Simulation summary

Formula	Symmetry	Method	λ_dip (reflectance) [nm]	Reflectance at the dip minimum [%]
TaMnNiPt	Pmmm	r²SCAN	610	56
NbCuAl	I4mm	r²SCAN	530	46
Zr₂NiP	Amm2	r²SCAN	700	49
Sr₂CuAu₃Sn₄	P4̄m2	r²SCAN	570	44
YNiSn2	Immm	r²SCAN	400	47
LiAg₅Cl₈	I4̄	r²SCAN	490	4
Y₂Rh₂Sb	Immm	r²SCAN	660	42
TiIrGa₅	P4/mmm	r²SCAN	410	47
Hf₄CuSnC₂	P6̄m2	r²SCAN	610	45
Sr₄Cu	Pm3̄m	r²SCAN	440	43
YAuGa3	I-4m2	r²SCAN	610	53
YZr₂As₃	Immm	r²SCAN	670	31